First-principles data

| Crystal | Space group | System | Theory | Remark | V/N [Å3/atom] |
|---|---|---|---|---|---|
| TiPtGe2 | Pmn2_1, no. 31 | - | optB88-vdW | - | 17 |
| MnNiSeTe | P3m1 | - | SevenNet-l3i5 (machine-learned potential) | doubtful: it relaxed to a cell whose proportions differ from the given one's by over 8% | 18 |
| GeSiCSn | P3m1 | - | DFT (PBEsol) | - | 18 |
| Zr3CN | R32, no. 155 | - | MACE-MPA-0 (machine-learned potential) | - | 15 |
| YGaSc4N6 | P2/m | 1 + 1 superlattice | DFT (PBE) | - | 12 |
| Ta2TiWC2N2 | P3m1, no. 156 | 2 + 2 superlattice | DFT (PBE) | - | 11 |
| CdMgTe2 | I-42d | - | PET-OMat-S (machine-learned potential) | - | 35 |
| In2BiSbSe4 | C2/m, no. 12 | - | PET-OMat-S (machine-learned potential) | - | 29 |
| TaV | Cmme, no. 67 | 2 + 2 superlattice | PET-MAD-S 1.6 (machine-learned potential) | - | 16 |
| LaYH2O4 | P-1, no. 2 | 2 + 2 superlattice | MACE-MPA-0 (machine-learned potential) | - | 12 |
| NbW2CrAsP | P4mm, no. 99 | 1 + 1 superlattice | DFT (PBE) | - | 15 |
| Mo3Ir | Pm-3n, no. 223 | - | PET-MAD-S 1.6 (machine-learned potential) | - | 15 |
| CsRbSe | P4/nmm, no. 129 | 1 + 1 superlattice | PET-OMat-S (machine-learned potential) | - | 48 |
| Si2CGe | Pmn2_1, no. 31 | - | PET-OMat-S (machine-learned potential) | - | 16 |
| half-Heusler ZrNiGe | F-43m, no. 216 | - | DFT (PBEsol) | - | 16 |
| Si4C2SnGe | Pm, no. 6 | 1 + 1 superlattice | GFN1-xTB (tight binding) | - | 17 |